Computed values

## CaHo₂Te₃ (calcium holmium telluride) (P3̄m1, no. 164)
r2SCAN results
remark: 4f moments left out
total magnetic moment per atom: 0.0 μB per atom